First-principles data

Within r2SCAN, Ru solute at the Σ9 (221)[1-10] STGB in fcc Cu (sitting substitutionally on Cu positions, solute excess counted as 2.61 solute atoms per nm²) (remark: the solute's site lies off the boundary plane) is found to have a min. Ru-Cu interatomic distance, d_min of 2.53 Å, a Bader charge qB of the Ru impurity of -0.23 e and an expansion normal to the boundary relative to the clean boundary of 0.05 Å.